{"formula": "threefold-coordinated Ga with a dangling bond, bonded to two Sb and one O, near the interface of Al2O3 on the Ga-terminated GaSb(001) surface", "case": "0.0 Å inside GaSb from interface 1, the cation-terminated top GaSb (001) surface capped by Al2O3", "xc": "HSE06", "remark": "one site in one model; a metastable level; this method failed its lab check on Si and SiC", "defect transition level (+1/0) above EV of GaSb [eV]": 0.45, "defect transition level (0/-1) above EV of GaSb [eV]": 0.28}